Computed values

Within DD-r2SCAN, the complex formed by Ge substituting for Al and Zr substituting for Al in wurtzite AlN (most stable configuration of each charge state) (remark: not checked against measurements) is found to have a ΔV_rel (q = -1, E_F = E_V) of 16.2 Å³, a defect relaxation volume in charge state -1 at E_F = E_CBM of 9.1 Å³, a strain derivative of the defect formation energy, dE_f/dε, for biaxial tension in the (001) plane, q = -1, E_F at the VBM of -421 meV/%, a dE_f/dε for uniaxial stress ∥ [100] (ε > 0 in tension, q = -1, E_F = E_VBM, min. over orientations) of -151 meV/% and a max. dE_f/dε over orientations (uniaxial stress ∥ [100], tensile ε > 0, q = -1, E_F = E_VBM) of -149 meV/%.

Within PBEsol, interstitial Ru in theta-Al2O3 (C2/m) (in the lowest form on its migration path) (remark: not checked against measurements) is found to have a ΔV_rel (q = +1, E_F = E_V) of 14.9 Å³ and a defect relaxation volume in charge state +1 at E_F = E_CBM of 22.1 Å³.

The complex formed by Sc substituting for Hf and Ta substituting for Hf in baddeleyite-type HfO₂ (most stable configuration of each charge state) was studied in DD-r2SCAN (remark: not checked against measurements), where its relaxation volume in charge state 0 equals -3.8 Å³, its biaxial strain coefficient of the formation energy, (001) plane, tensile strain positive, charge state q = 0 equals 71 meV/% and its formation energy change per unit tensile strain under [100] uniaxial stress, defect charge 0 equals 20 meV/%.

Within r2SCAN, the complex formed by N substituting for O and a Li interstitial in alpha-quartz SiO₂ (most stable configuration of each charge state) (remark: not checked against measurements) is found to have a ΔV_rel (q = +1, E_F = E_V) of 8.1 Å³ and a defect relaxation volume in charge state +1 at E_F = E_CBM of 23.0 Å³.

Within HSE06, the complex formed by Sc substituting for Ga and a N self-interstitial in wurtzite GaN (P6₃mc) (most stable configuration of each charge state) (remark: not checked against measurements) is found to have a ΔV_rel (q = +1, E_F = E_V) of 17.4 Å³, a defect relaxation volume in charge state +1 at E_F = E_CBM of 23.5 Å³, a strain derivative of the defect formation energy, dE_f/dε, for biaxial tension in the (001) plane, q = +1, E_F at the VBM of -477 meV/%, a dE_f/dε for uniaxial stress ∥ [100] (ε > 0 in tension, q = +1, E_F = E_VBM, min. over orientations) of -192 meV/% and a max. dE_f/dε over orientations (uniaxial stress ∥ [100], tensile ε > 0, q = +1, E_F = E_VBM) of -103 meV/%.

Vanadium substituting for Zn in wurtzite ZnO (P6₃mc) (most stable configuration of each charge state) was studied in HSE06 (remark: not checked against measurements), where its ΔV_rel (q = +1, E_F = E_V) equals 2.6 Å³, its defect relaxation volume in charge state +1 at E_F = E_CBM equals 5.1 Å³, its strain derivative of the defect formation energy, dE_f/dε, for biaxial tension in the (001) plane, q = +1, E_F at the VBM equals -50 meV/% and its slope of defect formation energy vs. tensile strain, uniaxial stress along [100], charge +1, Fermi level at the valence band edge equals -14 meV/%.

The complex formed by Mg substituting for Zr and Nb substituting for Zr in monoclinic ZrO₂ (most stable configuration of each charge state) was studied in r2SCAN (remark: not checked against measurements), where its ΔV_rel (q = -1, E_F = E_V) equals -3.3 Å³, its defect relaxation volume in charge state -1 at E_F = E_CBM equals -3.4 Å³, its strain derivative of the defect formation energy, dE_f/dε, for biaxial tension in the (001) plane, q = -1, E_F at the VBM equals 71 meV/% and its slope of defect formation energy vs. tensile strain, uniaxial stress along [100], charge -1, Fermi level at the valence band edge equals -17 meV/%.

Fe on Y's site in cubic Y2O3 (Ia-3) (in its lowest form at each charge) was studied in HSE06 (remark: not checked against measurements), where its ΔV_rel (q = +1, E_F = E_V) equals -14.4 Å³ and its defect relaxation volume in charge state +1 at E_F = E_CBM equals -9.7 Å³.